Simulation summary

At the PBEsol ΔSCF on r²SCAN+rVV10 geometries level, an O atom (bonded to C, and to 2 Hf of the surface) of intact adsorbed CO2 on bare m-HfO₂(001) surface (at a coverage of 0.95/nm²) (remark: its lab check passed, but had no case like this; the surface is metastable, as it has a lower form) shows a core-level O 1s binding energy (from the vacuum level of the adsorbate-free surface, calibrated to one measured line) of 538.47 eV and a core-level O 1s binding-energy shift (relative to the substrate's own line) of 2.28 eV.